NaLiTe2 (space group P3m1) by GGA-PBEsol -> formation energy from the elements -0.65 eV per atom
Pt2GeSi (space group Pmn21) by revPBE (remark: doubtful: it includes the strain energy of another functional's geometry) -> formation energy from the elements -0.53 eV per atom
B2NAs (space group R3m) by PET-OMat-S (machine-learned potential) -> formation energy from the elements 0.13 eV per atom
chalcopyrite AgAlSe2 (space group I-42d) by PBEsol+D3 (remark: doubtful: it includes the strain energy of another functional's geometry) -> formation energy from the elements -0.56 eV per atom
HgCdO2 (space group P3m1) by r²SCAN -> formation energy from the elements -0.70 eV per atom
Nb2ScLaO8 (space group I-4) by revPBE (remark: doubtful: it includes the strain energy of another functional's geometry) -> formation energy from the elements -2.88 eV per atom
NbAs (space group I41md) by r²SCAN -> formation energy from the elements -0.78 eV per atom
Ga2AlInSb4 (space group Pmm2), 1 + 1 superlattice by SevenNet-0 (machine-learned potential) -> formation energy from the elements -0.14 eV per atom